Simulation summary

scalar-relativistic MP2 run on isolated system of one neutral iron atom and one neutral thallium atom, lowest state found, E(AB) − E(A) − E(B) (remark: not checked against measurements; lacks spin-orbit coupling, which matters here) finished: interatomic potential at 2.4 Å = 0.011 eV
optB88-vdW//rev-vdW-DF2 run on the reaction CHNH* → CNH* + H* on Si/Ti-terminated Ti5Si3(0001) (remark: not checked against measurements; the program warned about an electronic state) finished: ΔrE for separately adsorbed species = -0.59 eV
HSE06 ΔSCF on r²SCAN geometries run on InGaZnO4 with an amorphous structure, Zn atom (neighbours O at 1.86, 1.92 and 2.14 Å; H at 1.70 Å; nearest metal In at 2.97 Å; 1.7 Å from the defect) at an O vacancy holding one H (charge +1; as H on metal; the missing O was bonded to 1 In and 3 Zn; nearest metals Zn at 1.8 Å, Zn at 2.0 Å, In at 2.2 Å, Zn at 2.6 Å and Ga at 3.3 Å) (remark: not checked against measurements; a learned potential made the glass; without the cell's charged background, about 0.2 eV higher per unit of positive charge) finished: Zn 2p core-level binding energy shift relative to the Zn average in the defect-free film = 0.32 eV
r2SCAN run on amorphous In-Ga oxide (In:Ga = 1:2), O atom (bonded to 1 In and 2 Ga; 3.11 Å from the defect) at an O vacancy holding two H (charge +2; as one H on metal and a hydroxyl; the missing O was bonded to 1 In and 2 Ga; nearest metals Ga at 1.8 Å, In at 2.1 Å, Ga at 2.2 Å, In at 3.3 Å and Ga at 3.6 Å) (remark: such values missed their lab check; a learned potential made the glass; the structure isn't a minimum in HSE06) finished: ¹⁷O quadrupole coupling C_Q (eQV_zz/h) = 6.07 MHz, asymmetry ηQ of the quadrupole coupling tensor = 0.10
r²SCAN with semicore states run on amorphous In-Ga-Zn-O (In:Ga:Zn = 5:1:6), O atom (bonded to 1 Ga and 3 Zn at 1.86 to 2.14 Å), melt-quench model no. 3, without defects (remark: such values missed their lab check; a learned potential made the glass) finished: ¹⁷O quadrupole coupling C_Q (eQV_zz/h) = -3.49 MHz
r²SCAN ΔSCF on HSE06 geometries run on SiO2/Si3N4 stack, Si atom (bonded to 3 N at 1.76 to 1.80 Å and 1 Si at 2.42 Å; 1.6 Å from the defect's centre; 5.9 Å into the amorphous Si3N4 from the interface) at an N vacancy (charge +1; 4.6 Å into the amorphous Si3N4 from the interface) in a stack (remark: atoms' shifts narrowly missed their lab check; one small model of the interface; the frozen core made Si's shifts 12% too large in test molecules) finished: Si 2p BE shift (reference: mean peak position inside the amorphous Si3N4, defect absent) = -0.09 eV
transition-state theory on optB88-vdW//r²SCAN+rVV10 (no better than guessing on published processes) run on bare Ru(0001) versus amorphous Al2O3 with 7.2 OH per nm², initial uptake of bis(ethylcyclopentadienyl)ruthenium after the inhibitor bis(dimethylamino)dimethylsilane (100 Pa; a layer with a one-molecule gap in each cell wherever it stays), precursor at 10 Pa (remark: r2SCAN+rVV10 missed its lab check on sticking probabilities; first steps on ideal surfaces, not a film's selectivity; one patch of a glass that a learned potential made; the limits are for a further step that takes 1 s or no time; the slab has a lower form; this approach missed its lab check on selectivity; uptake on Ru(0001) may be too high) finished: minimum log10 ratio of the uptake rate on Ru(0001) to that on Al2O3 at 150 °C = 0.0, orders of magnitude by which uptake on Ru(0001) is faster than on Al2O3 at 150 °C, upper limit = 13.7
RPBE//r²SCAN+rVV10 run on SnF4(001) slab, reaction Sn* + 4 F* + PMe3(g) → Sn vacancy + SnF4(PMe3)(g) at a top Sn atom (originally bonded to 6 F), in-plane supercell area: 1.65 nm2 (remark: not checked against measurements) finished: energy change of the overall reaction per etched atom = 0.39 eV
PBEsol (partly with r²SCAN force constants) + T-matrix run on O1 Zn1, point defect Bi_{Zn}, in the q = +1 charge state (remark: not checked against measurements; the defect's scattering is probably a little low; a weak resonance can come from the cell's size) finished: phonon frequency at the scattering resonance = 1.4 THz
transition-state theory on HSE06-D3(BJ)//r²SCAN+rVV10 run on SiC (4H polytype, (0001) surface, one H bound to each top Si), reaction Si-H* + HfCl4 → Si-Cl* + HfHCl3, lateral cell area 0.98 nm², under 10 Pa of gas (remark: r2SCAN+rVV10 missed its lab check on sticking probabilities; on the hexagonally stacked one of this polytype's two terraces; other bonds change too) finished: log10 of the reverse rate constant in s⁻¹ at 250 °C = 7.5
a collision-limit estimate on CCSD(T)//PBE0-D3(BJ) run on gas-phase reaction AlMe2Br → AlMe2 + Br (remark: not checked against measurements) finished: log10 of the upper-bound first-order rate constant (s⁻¹) in the high-pressure limit at 200 °C = -32.6, log10 of the upper-bound first-order rate constant (s⁻¹) in the high-pressure limit at 300 °C = -24.1, log10 of the upper-bound first-order rate constant (s⁻¹) in the high-pressure limit at 400 °C = -18.1
r²SCAN with HSE06 band edges run on α-Al2O3 in R-3c, W on Al's site, with the pure elements as reservoirs (remark: not checked against measurements) finished: E_form (EF at midgap) = 6.55 eV, energetically most favorable charge state, Fermi level halfway between VBM and CBM = 1 e
r²SCAN-D4//ωB97X-D3(BJ) run on gas-phase dissociative ionization e⁻ + SnMe(NMe2) → SnMe + NMe2⁺ + 2 e⁻ (remark: not checked against measurements; a ground state's spin is unsure; the ion is taken intact, though it has a lower isomer) finished: 0 K thermochemical limit for the reaction = 11.18 eV
transition-state theory on r²SCAN-D4//PBE0-D3(BJ) run on gas-phase reaction Ru(EtCp)(dmpd) + H2O → Ru(dmpd)(OH) + EtCpH, dmpd: 2,4-dimethylpentadienyl (remark: not checked against measurements; the saddle lies below the separated products; the barrier from the reactants' complex may be much higher) finished: log10(k_obs/s⁻¹) under pseudo-first-order conditions, 100 Pa co-reactant, 200 °C = -12.8, log10(k_obs/s⁻¹) under pseudo-first-order conditions, 100 Pa co-reactant, 300 °C = -10.2, log10(k_obs/s⁻¹) under pseudo-first-order conditions, 100 Pa co-reactant, 400 °C = -8.4
RPBE//r²SCAN+rVV10 run on amorphous HfO2 surface with 6.7 OH nm⁻², etch step *Hf + *OH + HCl(g) + H2O(g) → *Hf-Cl + H2O(g) + H2O(g) (HCl turning OH into H2O, with H2O as the proton's relay), in-plane supercell area: 1.19 nm2 (remark: not checked against measurements; no saddle was found; one patch of a glass that a learned potential made; the barrier from the intact adsorbed state is unknown) finished: largest cumulative energy rise from any state to a later one on the reaction and desorption pathway = 0.22 eV
TASK run on B2 Co2 Y1 in I4/mmm (remark: not checked against measurements) finished: spin-summed Fermi surface area = 21.4 Å⁻², average Fermi velocity = 5.81 ×10⁵ m/s, DOS at EF = 0.278 states/(eV atom)